{"compound": "CsCe2S6", "space_group": "Amm2", "method": "r2SCAN+rVV10", "partial DOS of Ce 5d states at EF per eV and Ce atom": 0.041, "partial DOS of Ce 4f states at EF per eV and Ce atom": 2.27, "partial DOS of S 3p states at EF per eV and S atom": 0.013}
{"compound": "C15 LaOs2", "method": "r2SCAN meta-GGA", "principal component of the electric field gradient at the lanthanum site [×10²¹ V/m²]": 0.00}
{"compound": "C9H15N3O", "space_group": "P-1, no. 2", "method": "r2SCAN+rVV10 shifted to the HSE06 gap", "absorption threshold for vertical transitions at α = 1 μm⁻¹ [eV]": 4.85, "calculated absorption onset relative to the band gap [eV]": 0.09, "absorption threshold for vertical transitions at α = 10 μm⁻¹ [eV]": 4.95, "direct-transition absorption coefficient α(589 nm) [per μm]": 0.00, "ideal solar cell efficiency η (thickness L = 0.5 μm, direct absorption) [%]": 0.0}
{"compound": "RbLiVCl6", "space_group": "P312", "method": "r2SCAN+U+rVV10", "shortest V–Cl bond length [angstrom]": 2.32, "shortest Li–Cl bond length [angstrom]": 2.50, "shortest Rb–Cl bond length [angstrom]": 3.23}